scalar-relativistic MP2 predicts that an isolated pair of neutral Fe and Bi atoms (lowest electronic state found, spin-unrestricted) (remark: unlike r2SCAN's) has a net number of unpaired spins at a separation of 0.9 Å of 1, a net number of unpaired spins at a separation of 1.3 Å of 3, a net number of unpaired spins at a separation of 1.4 Å of 1 and a net number of unpaired spins at a separation of 1.8 Å of 5.

r2SCAN meta-GGA gives a Ga atom (neighbours O at 1.87, 1.88, 1.89, 1.99 and 2.12 Å; nearest metal Zn at 2.88 Å; 2.62 Å from the defect) at interstitial H (charge 0; as H on metal; nearest metals Zn at 2.0 Å, Ga at 2.1 Å, Ga at 2.6 Å, Ga at 2.9 Å and Ga at 3.2 Å) in amorphous In-Ga-Zn-O (In:Ga:Zn = 1:4:1) (remark: a learned potential made the glass; this form is never the stable one in HSE06) an integrated s spin density within the atom's PAW sphere of -0.002 electrons, a p-electron spin moment of the atom within its PAW sphere of -0.003 electrons and a d-orbital spin population in the atom's PAW sphere of 0.000 electrons.

LAK on r2SCAN geometries gives a Ga atom (bonded to 4 O at 1.79 to 1.89 Å) (the lower in coupling of 2 such) in InGaZnO4 quenched into the amorphous state at 270 K ps⁻¹ (defect-free, melt-quenched sample 2) (remark: such values missed their lab check; a learned potential made the glass) a ⁷¹Ga quadrupole coupling C_Q (eQV_zz/h) of 15.8 MHz.

r2SCAN+rVV10//rev-vdW-DF2 predicts that I atom transfer from adsorbed SiI3N(CH3)2 to the Si-terminated NbSi2(10-12) surface, leaving SiI2N(CH3)2* (remark: not checked against measurements) has a reaction energy at infinite separation of the adsorbed species of -1.82 eV.

r2SCAN+rVV10 gives the (11-20) surface of α (corundum, R-3c) Al2O3 (with water at a chemical potential of -1.0 eV from a free molecule's energy at 0 K, lowest termination found) (remark: not checked against measurements) a water coverage of 11.3 H2O per nm².

B3LYP-D4/C-PCM gives the second intermediate in the aqueous cleavage of the Ge-O bond of Ge(OH)F2-OGe(OH)3 (a cluster model of GeO2) by water (3 further explicit waters, in pure water, associative path; at this point: adduct) a Ge–O(leaving group) distance of 1.830 Å.

ωB97M-V//ωB97X-D3(BJ) predicts that the gas-phase dissociative electron attachment e⁻ + Hf(NMe2)2(OH)2 → Hf(NMe2)(OH)2⁻ + NMe2 (remark: not checked against measurements) has a 0 K thermochemical threshold energy of 3.64 eV.

HSE06-D3(BJ)//r2SCAN+rVV10 gives the etch step (*Si)GeH2(OH) → *SiH + GeH(OH)(g) (GeH(OH) leaving) on Si(111) with a monolayer of H (one on each outermost Si atom) (cell area 1.15 nm²) (remark: r2SCAN+rVV10 missed its lab check on barriers) an activation energy Ea of 1.56 eV, an energy barrier for the back reaction from the adsorbed product complex of 0.45 eV and a maximum energy increase from any state to any later state along the reaction path, counting desorption of 1.60 eV.